Within r2SCAN, Hf3NbCo8 (R3m) is found to have a N(EF) with SOC of 0.66 per eV per atom and a cohesive energy with SOC of 5.33 eV atom⁻¹.
PbTlPdBa (Cmc2_1) was studied in r2SCAN, where its magnitude of the Pd quadrupole coupling constant equals 91.4 MHz, its Pd NQR frequency ν_NQR (highest line) equals 27.0 MHz, its Vzz at the Tl nucleus equals 12.7 ×10²¹ V/m², its quadrupole asymmetry parameter for thallium equals 0.05, its Vzz at the Pb nucleus equals 17.6 ×10²¹ V/m² and its quadrupole asymmetry parameter for lead equals 0.00.
InCdF3 (C2/m) was studied in r2SCAN+rVV10, where its minimum cadmium–fluorine bond distance d_min equals 2.26 Å and its minimum indium–fluorine bond distance d_min equals 2.40 Å.
Within r2SCAN, Zn3Pd5Sr4 (P-6m2) (remark: metallic, and in good metals electrons carry most of the heat) is found to have a B/G of 2.55, a longitudinal speed of sound of 3.71 km s⁻¹, a vt of 1.88 km s⁻¹, a Debye sound velocity vD of 2.11 km s⁻¹, a θ_Debye of 218 K and a κ_min of 0.50 W/m-K.
Rb2CuAuF6 (I4/mmm) was studied in r2SCAN, where its formation enthalpy equals -2.12 eV atom⁻¹.
Within r2SCAN, CdTb (Pm-3m) is found to have a density of states at the Fermi level of 1.09 per eV per atom.
Tl2GeOS2 (P-1) was studied in r2SCAN + spin-orbit coupling, where its energy separation of the spin-split valence bands equals 0.00 meV, its spin-splitting coefficient αVB equals 0.00 eV Å, its conduction band spin-splitting energy equals 0.00 meV and its conduction-band spin-splitting constant α equals 0.00 eV Å.
Within r2SCAN+rVV10, PuAgRbTeSe2 (P2_1/m) is found to have a magnetization M of 0.71 μ_B/atom.
Within HSE06, ordered Na0.5Li0.5CuCl2 (I-42m) is found to have a theoretical smallest direct band-gap energy Eg,dir of 3.51 eV and a theoretical E_gap with SO coupling of 3.43 eV.
CrNa3N3 (Cmc2_1) was studied in HSE06, where its theoretical smallest direct band-gap energy Eg,dir equals 1.57 eV and its theoretical E_gap with SO coupling equals 1.37 eV.
lithium indium diphosphate (LiInP2O7) (P2_1) was studied in r2SCAN, where its avg. Bader charge (Li) equals 0.92 e, its avg. Bader charge (In) equals 2.13 e, its avg. Bader charge (P) equals 3.89 e and its avg. Bader charge (O) equals -1.55 e.
NiPrGe (Pnma) was studied in r2SCAN, where its magnitude of the Ge quadrupole coupling constant equals 21.2 MHz and its Ge NQR frequency ν_NQR (highest line) equals 3.49 MHz.
Within r2SCAN, BiTl2RbF6 (P2_1/c) is found to have an average volume per atom of 21.4 Å³ per atom.
IrFeYSi2 (I-4m2) was studied in r2SCAN, where its theoretical E_gap with SO coupling equals 0.00 eV.
In6Co4Mg (I-42m) was studied in r2SCAN, where its minimum Co–Co interatomic distance equals 2.36 Å, its minimum cobalt–indium bond distance d_min equals 2.59 Å and its minimum magnesium–indium bond distance d_min equals 3.12 Å.
Within HSE06, Cu7BiO12 (Im-3) is found to have a size of the largest magnetic moment inside any copper atomic sphere of 1.04 μ_B.